Simulation summary

At the harmonic transition-state theory on rev-vdW-DF2 level, the reaction Rh(acac)(CO)2* → Rh(acac)(CO)* + CO* on Rh(111) precovered with 23.5 B per nm² (1.57 nm² cell, acac: acetylacetonate) (remark: this method missed its lab check on clean surfaces' barriers; the layer has a lower arrangement that the search missed; the surface itself rearranges; the search may have missed a lower arrangement of the layer; only an estimate, as no saddle converged; may be too fast, as any rise to the separated fragments isn't counted) shows a log10 of the reaction probability per collision from the gas (300 °C) of 0.0. At the harmonic transition-state theory on optB88-vdW//rev-vdW-DF2 level, the reaction Ru(cymene)(chd)* → Ru(cyclo[C(C(CH3)2)CHCHC(CH3)CHCH])(chd)* + H* on Ru(0001) precovered with 5.7 NH per nm² (1.59 nm² cell, chd: 1,3-cyclohexadiene, cymene: p-cymene) (remark: the same calculation in rev-vdW-DF2 missed its lab check on clean surfaces' barriers; the barrier may be too high, as the path starts above the reactants' lowest state; any barrier to entering the layer is left out; may be too fast, as any rise to the separated fragments isn't counted) shows a log10 of the reaction probability per collision from the gas (300 °C, if the layer doesn't block it) of -2.0. According to harmonic transition-state theory on RPBE//rev-vdW-DF2, scission of surface-bound Mo(C6H6)2 into surface-bound Mo(C6H6) and C6H6 on Mo(110) predosed with H to 4.6 atoms/nm² (cell cross-section 1.75 nm^2) (remark: a lower path, on which other bonds change too, may exist; the path may rise further; any barrier to entering the layer is left out; only an estimate, as no saddle converged; may be too fast, as any rise to the separated fragments isn't counted) has a log10 of the reaction probability per collision from the gas (300 °C, if the layer doesn't block it) of -10.6. At the harmonic transition-state theory on r²SCAN+rVV10//rev-vdW-DF2 level, the reaction Ir(EtCp)(chd)* → Ir(cyclo[C(CHCH3)CHCHCHCH])(chd)* + H* on Ir(111) precovered with 7.4 O per nm² (1.61 nm² cell, chd: 1,3-cyclohexadiene) (remark: the same calculation in rev-vdW-DF2 missed its lab check on clean surfaces' barriers; the barrier may be too high, as the path starts above the reactants' lowest state; any barrier to entering the layer is left out; may be too fast, as any rise to the separated fragments isn't counted) shows a log10 of the reaction probability per collision from the gas (300 °C, if the layer doesn't block it) of -0.3. At the harmonic transition-state theory on r²SCAN+rVV10//rev-vdW-DF2 level, the reaction HI* → H* + I* on Al-terminated θ-CuAl2(001) precovered with 13.7 O per nm² (cell cross-section 1.46 nm^2) (remark: the same calculation in rev-vdW-DF2 missed its lab check on clean surfaces' barriers; the layer has a lower arrangement that the search missed; the barrier may be far too high, as the path may not begin at the reactant's lowest pose; the saddle has no imaginary mode on a rigid slab; the surface itself rearranges; counts from the reactant's rearranged layer; the top may be too high, as its layer is in a higher form than the reactant's; may include a further rebuilding of the surface; the saddle is mainly another motion than the bond's breaking) shows a log10 of the reaction probability per collision from the gas (300 °C, if the layer doesn't block it) of -11.4.